We ran rev-vdW-DF2 on CH$_2$CH on the Al/Ni-terminated (110) surface of NiAl at an initial Al(CH$_3$) coverage of 6.4 nm⁻² (slab cell with a surface area of 0.94 nm²) (remark: the layer rearranges into a higher form than its reference, and a lower one may exist) and found that its q$_{Bader}$(ads) is -0.96 e, its Δφ on adsorption is -0.03 eV and its highest harmonic vibrational frequency of the adsorbate is 3018 cm⁻¹.

When Ni(CH3NC(CH3)NCH2)(Me-amd) adsorbed on Ni/Si-terminated NiSi(111) (Me-amd: N,N'-dimethylacetamidinate) is calculated with rev-vdW-DF2, the q$_{Bader}$(ads) is -2.03 e, the work function shift on adsorption at 1 adsorbate per 1.54 nm² is -1.63 eV and the highest harmonic vibrational frequency of the adsorbate is 3070 cm⁻¹.